First-principles data

- (101) surface of α-cristobalite SiO$_2$ with 4.9 Q³ silanols/nm², band of the bend of OH bonded to Si (one mode per cell) at the reacting site before the step Hf-O-H* + InMe3 → Hf-O-InMe2* + CH4 (earlier: HfCl4 binds at O-H and loses Cl as HCl, then H2O replaces the grafted group's Cl with OH, releasing HCl (three times)), cell area 1.6 nm²: r2SCAN+rVV10 (remark: not checked against measurements) infrared band strength per cell for out-of-plane polarisation 34 km/mol